{"compound": "ordered Ta₁.₅Nb₁.₅Pt", "space_group": "R32", "method": "PBEsol+DMFT", "largest screened d-shell local moment in the paramagnetic phase [Bohr magnetons]": 0.150, "largest equal-time local magnetic moment of any d shell [Bohr magnetons]": 1.732, "effective mass enhancement": 1.068}